Q: What does PET-OMAD-S+D3(BJ) (machine-learned potential) give for a germanium atom occupying an antimony lattice site in ordered AlAs$_{0.5}$Sb$_{0.5}$ (space group P3m1, no. 156) (sublattice concentration 1/9)?
A: The ΔE$_{sub}$ is 0.57 eV.

Task: estimate the LAK result for an aluminum atom occupying an indium lattice site in Ga2 In1 N3 (space group Cmc2$_{1}$, no. 36) (sublattice concentration 1/4) (remark: doubtful: it includes the strain energy of another functional's geometry).
Answer: ΔE$_{sub}$ -2.62 eV

Task: estimate the PBE+D3(BJ) result for a niobium atom occupying a tin lattice site (next to 6 Se) in ordered SnS$_{0.5}$Se$_{1.5}$ (space group P3m1, no. 156) (sublattice concentration 1/8).
Answer: ΔE$_{sub}$ -0.73 eV

Task: estimate the PBEsol result for a tin atom occupying an aluminum lattice site in Al1 O4 Ta1 (space group I4$_{1}$md, no. 109) (sublattice concentration 1/6) (remark: doubtful: it includes the strain energy of another functional's geometry).
Answer: ΔE$_{sub}$ 5.02 eV

Task: estimate the PBEsol result for a carbon atom occupying a nitrogen lattice site (site 2 of 6) in Al2 Ga1 In3 N6 (space group P1, no. 1) (sublattice concentration 1/12) (remark: doubtful: it relaxed to a cell whose proportions differ from the given one's by over 8%).
Answer: ΔE$_{sub}$ 3.73 eV

Task: estimate the PBEsol result for a germanium atom occupying an aluminum lattice site in Al1 Ca1 La1 O4 (space group I4mm, no. 107) (sublattice concentration 1/5).
Answer: ΔE$_{sub}$ 5.43 eV

Task: estimate the PET-OMAD-S (machine-learned potential) result for a gallium atom occupying a silicon lattice site (next to 2 C) in C1 Si3 (space group P$\bar{4}$m2, no. 115) (1-in-24 doping, with +1.2% equibiaxial strain parallel to (001)).
Answer: ΔE$_{sub}$ 0.25 eV

Q: What does PET-MAD-S 1.6 (machine-learned potential) give for an antimony atom occupying a germanium lattice site (site 1 of 6) in Ge6 Si1 (space group P$\bar{1}$, no. 2) (sublattice concentration 1/24)?
A: The ΔE$_{sub}$ is 0.72 eV.

Task: estimate the PET-OMat-S (machine-learned potential) result for a zirconium atom occupying a lanthanum lattice site in La1 Se4 Y3 (space group Pm$\bar{3}$m, no. 221) (sublattice concentration 1/4).
Answer: ΔE$_{sub}$ 1.62 eV

Task: estimate the optB86b-vdW result for an antimony atom occupying a selenium lattice site (site 1 of 6) in Hf1 Se6 Sn1 Zr1 (space group P3m1, no. 156) (sublattice concentration 1/24) (remark: doubtful: it includes the strain energy of another functional's geometry).
Answer: ΔE$_{sub}$ 1.39 eV

Q: What does PBEsol give for an antimony atom occupying a silicon lattice site (site 1 of 3) in C2 Ge2 Si3 Ta1 (space group Cm, no. 8) (sublattice concentration 1/9)?
A: The ΔE$_{sub}$ is 2.15 eV.

Q: What does PET-OMat-S (machine-learned potential) give for an iodine atom occupying a selenium lattice site (next to 3 Sn) in ordered Sn$_{0.5}$Ge$_{0.5}$Se (space group Pmn2$_{1}$, no. 31) (sublattice concentration 1/16) (remark: doubtful: it includes the strain energy of another functional's geometry)?
A: The ΔE$_{sub}$ is 0.41 eV.

Task: estimate the r2SCAN result for an oxygen atom occupying a nitrogen lattice site in N2 Sc1 Ta1 (space group P6$_{3}$/mmc, no. 194) (sublattice concentration 1/16).
Answer: ΔE$_{sub}$ -0.78 eV

Q: What does PBE give for a gallium atom occupying a rhenium lattice site in Hg1 O3 Re1 (space group Pm$\bar{3}$m, no. 221) (sublattice concentration 1/8) (remark: doubtful)?
A: The ΔE$_{sub}$ is -0.71 eV.

Q: What does PET-MAD-S 1.6 (machine-learned potential) give for Be substituting for Al in Ga3AlAsP2Sb (space group Aem2) (1 in 4)?
A: The ΔE$_{sub}$ is 0.73 eV.

Q: What does MACE-MPA-0 (machine-learned potential) give for a chlorine atom occupying a selenium lattice site in Se1 Te1 Zr1 (space group P$\bar{3}$m1, no. 164) (sublattice concentration 1/8) (remark: doubtful: it includes the strain energy of another functional's geometry)?
A: The ΔE$_{sub}$ is -0.61 eV.

Task: estimate the PBEsol result for P substituting for Si (site 2 of 2) in Ge5Si (space group P3m1) (1 in 6).
Answer: ΔE$_{sub}$ 0.37 eV

Q: What does LDA give for an antimony atom occupying a silicon lattice site (5-fold site) in La1 Rh1 Si3 (space group I4mm, no. 107) (sublattice concentration 1/15) (remark: doubtful: it includes the strain energy of another functional's geometry)?
A: The ΔE$_{sub}$ is 0.63 eV.

Q: What does MACE-MPA-0+D3(BJ) (machine-learned potential) give for an arsenic atom occupying a nitrogen lattice site (site 3 of 6) in Ga4 In1 N6 Y1 (space group P3m1, no. 156) (sublattice concentration 1/18)?
A: The ΔE$_{sub}$ is 1.19 eV.

Task: estimate the r2SCAN result for a titanium atom occupying a hafnium lattice site in C15 HfZn$_{2}$ (space group Fd$\bar{3}$m, no. 227) (sublattice concentration 1/8) (remark: doubtful: it includes the strain energy of another functional's geometry).
Answer: ΔE$_{sub}$ -0.41 eV

Q: What does PBE give for Ta substituting for Ti in TiNiSi2 (space group P4/mmm) (1 in 8)?
A: The ΔE$_{sub}$ is 0.87 eV.

Task: estimate the r2SCAN result for an aluminum atom occupying a gallium lattice site in Ba1 Ga2 H2 (space group P$\bar{3}$m1, no. 164) (sublattice concentration 1/12).
Answer: ΔE$_{sub}$ 0.26 eV

Task: estimate the SevenNet-l3i5 (machine-learned potential) result for a germanium atom occupying a phosphorus lattice site in ordered In$_{0.5}$Ga$_{0.5}$P (space group R$\bar{3}$m, no. 166) (sublattice concentration 1/14).
Answer: ΔE$_{sub}$ -1.09 eV

Task: estimate the PBE result for a magnesium atom occupying an aluminum lattice site in Al1 Li1 S2 (space group R3m, no. 160) (sublattice concentration 1/7) (remark: doubtful: it includes the strain energy of another functional's geometry).
Answer: ΔE$_{sub}$ 0.17 eV

Q: What does PBEsol give for a tellurium atom occupying a phosphorus lattice site in ordered SnAs$_{0.75}$P$_{0.25}$ (space group Pm$\bar{3}$m, no. 221) (sublattice concentration 1/4) (remark: doubtful: it includes the strain energy of another functional's geometry)?
A: The ΔE$_{sub}$ is -0.45 eV.

Task: estimate the PET-OMat-S (machine-learned potential) result for a cadmium atom occupying a gallium lattice site in ordered Ga$_{0.4}$Al$_{0.6}$Sb (space group C2, no. 5) (sublattice concentration 1/6).
Answer: ΔE$_{sub}$ 0.47 eV

Q: What does PBEsol give for Pt substituting for Ag (site 2 of 2) in Ag3In (space group Cmmm) (under +0.5% of biaxial strain in the (110) plane, 1 in 24)?
A: The ΔE$_{sub}$ is -0.46 eV.

Q: What does RPBE give for a bismuth atom occupying a selenium lattice site (site 1 of 5) in Se5 Te1 (space group P1, no. 1) (sublattice concentration 1/25) (remark: doubtful: it includes the strain energy of another functional's geometry)?
A: The ΔE$_{sub}$ is 0.25 eV.

Q: What does r2SCAN give for a niobium atom occupying a rhenium lattice site in cubic ReO$_{3}$ (sublattice concentration 1/8) (remark: doubtful)?
A: The ΔE$_{sub}$ is -3.62 eV.

Task: estimate the LAK result for a phosphorus atom occupying a selenium lattice site (site 2 of 3) in S1 Se1 Sn1 (space group P3m1, no. 156) (sublattice concentration 1/12) (remark: doubtful: it includes the strain energy of another functional's geometry).
Answer: ΔE$_{sub}$ 2.07 eV

Q: What does MACE-MPA-0 (machine-learned potential) give for a gallium atom occupying a platinum lattice site in Bi4 Gd1 La3 Pt4 (space group P$\bar{4}$3m, no. 215) (sublattice concentration 1/8)?
A: The ΔE$_{sub}$ is 1.95 eV.

Q: What does r2SCAN give for an oxygen atom occupying a nitrogen lattice site (site 4 of 4) in ordered Al$_{0.25}$Ga$_{0.75}$N (space group P3m1, no. 156) (sublattice concentration 1/16)?
A: The ΔE$_{sub}$ is -0.37 eV.